DFT results

r2SCAN-D4//rev-vdW-DF2 run on solid Ir(C5Me5)(cod), hypothetical molecular crystal isostructural with its cobalt counterpart, space group P21/c, 4 formula units per primitive cell (remark: the same calculation in rev-vdW-DF2 missed its lab check on differences between like compounds) finished: sublimation enthalpy at 298 K = 97.5 kJ/mol
r2SCAN+rVV10//rev-vdW-DF2 run on solid Sr(C9H10BN6)2 (C9H10BN6 has SMILES c1cnn([BH-](n2cccn2)n2cccn2)c1), molecular crystal in the P21/c structure, primitive cell of 4 formula units (remark: the same calculation in rev-vdW-DF2 missed its lab check on differences between like compounds) finished: sublimation enthalpy at 298 K = 165.9 kJ/mol
PBE0-D4//rev-vdW-DF2 run on solid Zr(C13H14)(OMe)(Me) (C13H14 has SMILES CC(C)(c1ccc[cH-]1)c1ccc[cH-]1), molecular crystal in the P21/c structure, primitive cell of 4 formula units (remark: the same calculation in rev-vdW-DF2 missed its lab check on differences between like compounds) finished: sublimation enthalpy at 298 K = 87.9 kJ/mol
r2SCAN+rVV10//rev-vdW-DF2 run on solid C9H18N3O6Sb (SMILES CN(C)C(=O)[O][Sb]([O]C(=O)N(C)C)[O]C(=O)N(C)C), molecular crystal in the P21/c structure, primitive cell of 4 formula units (remark: the same calculation in rev-vdW-DF2 missed its lab check on differences between like compounds) finished: sublimation enthalpy at 298 K = 152.1 kJ/mol